DFT results

At the DFT-HSE06 level, monoclinic Ge2S2SeSn2Te [No. 6] (remark: doubtful: it includes the strain energy of another functional's geometry) shows a Sn2Ge2Se3Te–Sn2Ge2S3Te mixing energy (Pm endmembers as reference) of 1.990 meV atom⁻¹.